Sr3VO5 (space group P4/nmm) by r2SCAN+U → V/N 14 Å³ per atom
TiIrO4 (space group Pc) by r2SCAN → V/N 11 Å³ per atom
ordered Mg0.25Zn0.75S (space group C2, No. 5) by PBEsol → V/N 17 Å³ per atom
SrInRhO4 (space group P21/c) by r2SCAN → V/N 12 Å³ per atom
bismuth iridium oxide Bi2IrO6 (space group R3, No. 146) by r2SCAN → V/N 15 Å³ per atom
aluminum vanadium oxide AlVO3 (space group R3c, No. 161) by r2SCANh → V/N 9 Å³ per atom
lithium technetium nitride LiTcN2 (space group R3m, No. 160) by r2SCAN → V/N 9 Å³ per atom
Sc3AsSe6 (space group C2/c, No. 15) by r2SCAN+rVV10 → V/N 24 Å³ per atom
MgGa2GeO6 (space group R3) by r2SCAN → V/N 10 Å³ per atom
strontium rhodium oxide SrRhO3 (space group Pnma, No. 62) by PBEsol → V/N 13 Å³ per atom
lanthanum copper indium oxide LaCu2InO5 (space group P21/m, No. 11) by r2SCAN → V/N 13 Å³ per atom
aluminum titanium nitride AlTi3N5 (space group I-4m2, No. 119) by r2SCAN → V/N 10 Å³ per atom